Formula, Space group, Case, Method, Result
Hg₂AuAlSe₄, I-42m, -, r2SCAN+rVV10, crystallographic density Dx 7.40 g cm⁻³; energy relative to competing phases 81 meV atom⁻¹; crystal binding energy relative to isolated atoms 2.86 eV per atom; total DOS at the Fermi energy 0.00 per eV per atom
Sc3MgO, Pm-3m, -, DFT (r2SCAN), crystallographic density Dx 3.24 g cm⁻³; energy relative to competing phases -21 meV atom⁻¹; crystal binding energy relative to isolated atoms 4.65 eV per atom; total DOS at the Fermi energy 0.52 per eV per atom
Sc₃Mg₃In₂, Pm, -, DFT (r2SCAN), surface energy of the most stable facet and termination 0.93 J m-2; work function ϕ of the energetically favoured termination of the easiest-to-form crystal face 3.82 eV
C6O3N6, P63/m, F on O's site, the study of a defect in HSE06 (with r2SCAN+rVV10's lattice and size correction), "deepest defect energy level above the VBM or below the CBM, whichever is closer (DFT-HSE06) 1.53 eV; HSE06 dopant donor ionization energy EC − ED 1.53 eV"
ZnCN2, I-42d, -, "r2SCAN+rVV10, without spin-orbit coupling, averaged at 300 K, over all directions", mean hole effective mass mh* 2.14 m0
Bi₃TeSe₃, P2₁/m, -, r2SCAN+rVV10, lowest E_f (antisite pair) 0.99 eV
double perovskite NaGdMgWO₆, -, -, DFT (r2SCAN), modulus of rigidity (G) 76 GPa; modulus of elasticity in tension 193 GPa
SrAg₈Al₄, I4/mmm, -, DFT (r2SCAN), modulus of rigidity (G) 31 GPa; modulus of elasticity in tension 84 GPa
eta-Hf3N2, R-3m, (01-15) surface, the study of adsorption in HSE06 (starting from r2SCAN's structures), HSE06 ΔE_ads(H) -1.50 eV
Fe₅Co₄Ge (510) surface, C2/m, -, DFT (r2SCAN), specific surface energy 2.40 J m-2
Pr3P2Se, P-3m1, (10-12) surface, RPBE, energy of nitrogen adsorption with the revised Perdew–Burke–Ernzerhof (RPBE) functional 0.45 eV
Y₃Cu₄Ge₄, Immm, -, r2SCAN+rVV10, crystallographic density Dx 6.84 g cm⁻³; crystal binding energy relative to isolated atoms 4.84 eV per atom; total DOS at the Fermi energy 0.388 per eV per atom
Ag₁₆Cd₇TiSi₈O₃₂, P1, -, DFT (r2SCAN), heat of formation -1.55 eV per atom
YAsTe, Pnma, -, r2SCAN+D4, modulus of rigidity (G) 47 GPa; modulus of elasticity in tension 116 GPa
DyPtAl (101) surface, Pnma, slab: large, DFT (r2SCAN), energy of hydrogen adsorption with the regularized-restored SCAN (r²SCAN) functional -0.692 eV; *CO adsorption energy ΔE from r2SCAN -1.58 eV; ΔE(H*) − ΔE(CO*) computed with r2SCAN 0.89 eV
Mn₂B₃, Cmcm, face: (0 1 0), "r2SCAN, with faces that a learned potential relaxed and DFT didn't", 5 nm particle formation energy from slabs optimized with a machine learning potential rather than DFT -0.192 eV per atom